Calculated properties

Calculations on seifertite (SiO2) (Pbcn) with PBE+D3(BJ) yield a calculated band gap of 5.68 eV. Experiment gives SiO2 (amorphous) a band gap of 8.9 eV (approximate).

Calculations on a substitutional Ge impurity at the Al site (5-fold site) in alumina (Al<sub>2</sub>O<sub>3</sub>) (R3m) (1/14 substitution) with DFT-HSE06 (remark: doubtful) yield a net spin moment of the cell of 0.988 μB.

Calculations on a substitutional Sb impurity at the Ge site in CdGe<sub>2</sub>I<sub>6</sub> (P-3m1) (1/8 substitution) with rev-vdW-DF2 (remark: doubtful: the moment doesn't fit the electron count, so bands are partly filled on this k-mesh) yield a calculated widest gap near the Fermi level of 1.484 eV and a calculated gap between filled and empty levels of 0.000 eV.

With revPBE, we obtain for the (100) surface plane of o-hafnium oxide (Pca2<sub>1</sub>) (slab thickness = 10.5 Å) (remark: doubtful: it includes the strain energy of another functional's geometry) a surface energy of 0.99 J/m2.